Calculated properties

compound  space group  system  method  result
tetragonal MoGeAs  P4/nmm  on the lattice of NbGeAs  LDA  density of states within about 0.2 eV of the Fermi level 0.768 states/eV per atom
tetragonal CaLiBi  I4/mmm  -  OFR2  energy of formation -0.74 eV per atom